First-principles data

Q: What does r²SCAN give for an O atom (bonded to 1 In, 1 Ga and 2 Zn; 2.88 Å from the defect) at an O vacancy holding two H (charge +2; as one H on metal and a hydroxyl; the missing O was bonded to 2 In, 1 Ga and 1 Zn; nearest metals Ga at 1.9 Å, Zn at 2.1 Å, In at 2.3 Å, In at 2.5 Å and Zn at 3.3 Å) in a-InGaZnO4 obtained at a quenching rate of 3 K ps⁻¹ (remark: not checked against measurements; a learned potential made the glass; without the cell's charged background, about 0.2 eV higher per unit of positive charge; with the core hole its sign may differ)?
A: The initial-state ΔBE(O 1s) vs. the O mean in the defect-free film is 0.02 eV and the initial-state O 1s core-level binding energy shift relative to the same atom in the defect-free structure is 0.15 eV.